Simulation summary

C₂MoSi in No. 156, under biaxial strain of -0.75% in the (0001) plane / DFT (PBE) / cell volume per atom 12 Å³/atom